Compound; Symmetry; Case; Method; Result; expt.
Ag3AlGa2O6; C2/m; -1% uniaxial strain along [001]; r2SCAN; "unit cell dimension a 5.112 Å; lattice parameter b 8.853 Å; lattice constant c 6.348 Å; ρ 6.982 g/cm^3; average nearest-neighbor distance ⟨dNN⟩ 1.978 Å; min. O–1NN distance 1.922 Å"; -
NbRuIrCo; Pmmm; -; r2SCAN; "unit cell dimension a 3.763 Å; lattice parameter b 3.792 Å; lattice constant c 3.855 Å; ρ 13.44 g/cm^3; average nearest-neighbor distance ⟨dNN⟩ 2.671 Å"; -
chalcopyrite CdGeAs2; I-42d; -; r2SCAN; "unit cell dimension a 5.981 Å; lattice constant c 11.30 Å; ρ 5.504 g/cm^3; average nearest-neighbor distance ⟨dNN⟩ 2.496 Å; min. As–1NN distance 2.446 Å; maximum distance from As to its first-shell neighbors 2.647 Å"; a = 5.942 Å (chalcopyrite, X-ray diffraction), density 5.6 g/cm³ (chalcopyrite, 298 K, crystalline)
SrCa3S4; P4/mmm; -; r2SCAN; "unit cell dimension a 4.100 Å; lattice constant c 11.56 Å; ρ 2.870 g/cm^3; average nearest-neighbor distance ⟨dNN⟩ 2.845 Å; min. Ca–1NN distance 2.815 Å; maximum distance from Ca to its first-shell neighbors 2.943 Å"; -